GGA-PBE run on ordered YSc0.5In0.5N2 (No. 160), (0001) plane strained biaxially by -3.6% finished: unit-cell parameter a = 3.265 Å, unit-cell parameter c = 33.22 Å, ρ = 6.394 g cm⁻³, average nearest-neighbor distance = 2.318 Å, minimum first-shell distance around Y = 2.356 Å, maximum distance from Y to its first-shell neighbors = 2.392 Å
r²SCAN run on Cs2SnBrClI4 (I4mm), +3% biaxial strain in the (001) plane, other dimensions held finished: energy difference ΔE with respect to the unstrained lattice = 4.323 meV per atom, average in-plane stress (tensile positive) = 0.546 GPa
r²SCAN run on titanium tungsten oxide (TiWO5) (No. 5), constrained to the HfWO5 lattice finished: average nearest-neighbor distance = 1.866 Å, average distance from the Ti site to its 6 nearest neighbors = 2.031 Å
PBE0 run on barium titanium tin oxide (Ba2TiSnO6) (No. 123) finished: theoretical lowest direct bandgap = 4.199 eV